DFT results

Formula; System; Theory; Remark; Result
C on Si's site near the interface of nitrided SiO2 on the polar faces of 4H-SiC; 1.1 Å into the 4H-SiC from interface 2, the C face, (000-1), of 4H-SiC against nitrided SiO2, at a site bonded to 2 C + 2 N; hybrid DFT (HSE06); "one site in one model; its depth differs with its charge"; "M_tot (spin) for charge state -4 0.00 μ_B; minimum bond length at the C atom (C–C bond), charge state -4 1.345 Å; net atomic charge on the C atom from IAO population analysis, charge state -4 -0.26 e"
nitrogen substituting for oxygen near the interface of amorphous Al2O3 on amorphous InGa3Zn2O8; distance to interface 1 = 5.2 Å, in a-Al2O3, Al coordination number 4; hybrid DFT (HSE06); one site in one model; "M_tot (spin) for charge state +5 0.00 μ_B; shortest bond length of the N atom, to O, charge state +5 1.192 Å; net atomic charge on the N atom from IAO population analysis, charge state +5 0.36 e"
vacant Ge site near the interface between a SiO2 layer and the underlying Si0.5Ge0.5(001) held at the in-plane lattice constant of Si; in the Si0.5Ge0.5, 9.0 Å away from interface 2, site bonded to 2 germanium and 2 silicon atoms; hybrid DFT (HSE06); one site in one model; "M_tot (spin) for charge state 0 0.00 μ_B; min. Si-Ge distance across vacancy (charge state 0) 2.82 Å"
H-containing B_Si complex near the SiO2/Si(001) interface (model no. 3); at a depth of 7.7 Å in the Si from interface 1; hybrid DFT (HSE06); one site in one model; "M_tot (spin) for charge state -1 1 μ_B; Hirshfeld spin on the main spin-bearing atom, Si, q = -1 0.23 μ_B"
N dangling bond (backed by two Si) with S in place of the N near the interface of nitrided SiO2 on Si0.75Ge0.25(110) strained to Si; 0.2 Å from interface 2 on the Si0.75Ge0.25 side; hybrid DFT (HSE06); one site in one model; "M_tot (spin) for charge state 0 0.00 μ_B; shortest bond length of the S atom, to Si, charge state 0 2.084 Å; net atomic charge on the S atom from IAO population analysis, charge state 0 -0.39 e"